The (10-10) surface of TiMn2O6 (P-31m) (8.3 Å film) was studied in DFT (r2SCAN) (remark: not the ground state), where its CBM depth below vacuum equals 5.52 eV.